{"compound": "Ta-Ag-Zn compound TaAg3Zn2", "space_group": "P4/mmm, tetragonal", "method": "PBEsol", "lowest optical phonon at the zone centre (negative if imaginary) [cm⁻¹]": 61.18, "resistivity from phonons at 300 K (in the basal plane) [μΩ cm]": 8.873, "resistivity from phonons at 300 K (along c) [μΩ cm]": 18.76, "electron-phonon coupling constant λ": 0.398, "electrons' mean free path at 300 K [nm]": 10.48}